Computed values

1. orthorhombic BaSrCu2Sb2 (Imm2, #44): rev-vdW-DF2 (remark: doubtful: it includes the strain energy of another functional's geometry) enthalpy of mixing ΔH_mix from the P63/mmc end members BaCuSb and SrCuSb 10.03 meV per atom